First-principles data

With LDA, we obtain for Ag5Cu3 (space group P4/mmm) (+0.75% uniaxial strain along [110]) an electronic DOS in a window of about ±0.2 eV centered on the Fermi energy of 0.278 states/eV per atom.
With mBEEF, we obtain for tetragonal Ni3PdSi2 (space group P4mm, no. 99) an electronic DOS in a window of about ±0.2 eV centered on the Fermi energy of 0.152 states/eV per atom.
Calculations on BaHfP2 (space group R-3m) with r2SCAN+SOC yield an electronic DOS in a window of about ±0.2 eV centered on the Fermi energy of 0.126 states/eV per atom.
With r2SCAN, we obtain for orthorhombic AlZn2Cu3 (space group Cmmm, no. 65) an electronic DOS in a window of about ±0.2 eV centered on the Fermi energy of 0.192 states/eV per atom.